With ωB97M-V//ωB97X-D3(BJ), we obtain for the gas-phase ion-pair formation e⁻ + ZnMe(OSiMe3) → Zn(OSiMe3)⁺ (rearranged) + CH3⁻ + e⁻ (remark: not checked against measurements) a thermochemical reaction threshold ΔE(0 K) of 9.26 eV.